[r2SCAN and r2SCAN+rVV10] ZnIn2Te2Se2 (C2) (remark: signs depend on the cell's orientation): electrons' part of the Pockels coefficient (r12) = -5.00 pm/V, electrons' part of the Pockels coefficient (r61) = -5.54 pm/V, electrons' part of the Pockels coefficient (r43) = 3.37 pm/V, electrons' part of the Pockels coefficient (r32) = 3.35 pm/V, electrons' part of the Pockels coefficient (r22) = -0.48 pm/V, electrons' part of the Pockels coefficient (r41) = 0.13 pm/V
[r²SCAN] Pb4Zr3TiO12 (P1) (remark: signs depend on the cell's orientation): electrons' part of the Pockels coefficient (r22) = 1.14 pm/V, electrons' part of the Pockels coefficient (r61) = 0.36 pm/V, electrons' part of the Pockels coefficient (r33) = -0.57 pm/V, electrons' part of the Pockels coefficient (r12) = 0.35 pm/V, electrons' part of the Pockels coefficient (r11) = 0.18 pm/V, electrons' part of the Pockels coefficient (r32) = 0.06 pm/V